DFT results

TASK run on trigonal CdCuNaS₂ in P3m1 finished: theoretical band-gap energy = 1.20 eV